Computed values

Within TDDFT on the F centre (PBE0, in an embedded cluster), rock-salt SrO (Fm-3m) is found to have a band-averaged optical absorption energy of the F centre calculated with TD-DFT of 3.21 eV, a lowest F-center absorption energy (TDDFT) of 3.21 eV and a TD-DFT splitting of the F-centre absorption band of 0.00 eV. Within TDDFT on the F centre (PBE0, in an embedded cluster), Ba3SrF8 (I4/mmm) is found to have a band-averaged optical absorption energy of the F centre calculated with TD-DFT of 2.36 eV, a lowest F-center absorption energy (TDDFT) of 2.08 eV and a TD-DFT splitting of the F-centre absorption band of 0.52 eV.